Calculated properties

Crystal & System & Theory & Remark & Result \\
\hline
clean platinum (111) surface & reaction hexyne → C6H9* + H* (by C-H scission; hexyne = 3-hexyne), supercell area of 1.07 nm² & rev-vdW-DF2//r2SCAN+rVV10 & not checked against measurements; its electronic state is in doubt & reaction energy to the adsorbed products relative to the separated reactants (annealed surface) -2.77 eV \\
reaction CH2C* → CH2* + C* on Si-terminated HfSi(210) (axes b < c < a) & - & RPBE//rev-vdW-DF2 & - & E_a from the adsorbed reactant 2.18 eV \\
reaction Ru(C6H6)* + O* → Ru(cyclo[CCHCHCHCHCH])* + OH* on Ru(0001) & - & rev-vdW-DF2 & this method missed its lab check & reaction barrier referenced to the separately adsorbed reactants 1.83 eV \\
P42/nmc Hf₀.₅Zr₀.₅O₂ containing 3.12 cation% Al, 3.12 cation% Ga and compensating vacancies on 1.56% of O sites & unstressed, disorder represented by a single Hf₁₅Zr₁₅AlGaO₆₃ quasirandom cell & r²SCAN & not checked against measurements & shortest axis of the pseudocubic unit cell 5.065 angstrom; middle pseudocubic lattice parameter 5.074 angstrom; longest cell edge in the pseudocubic setting 5.206 angstrom \\